Calculated properties

PW6B95-D3(BJ)//ωB97X-D3(BJ) predicts that the gas-phase addition W((CH3)3CN)2(N(CH3)2)2 + H2 → WH((CH3)3CNH)((CH3)3CN)(N(CH3)2)2 (remark: not checked against measurements) has a heat of reaction ΔH at 298 K of 25.8 kJ mol⁻¹.
PW6B95-D3(BJ)//ωB97X-D3(BJ) predicts that the gas-phase reaction between Ta(CH3)3Cl2 and GeH2 yielding the insertion product Ta(GeH2Cl)(CH3)3Cl (remark: the same calculation in ωB97M-V missed its lab check on transition metals' reaction enthalpies; the bond is only partly broken in the product) has a heat of reaction ΔH at 298 K of -116.8 kJ mol⁻¹.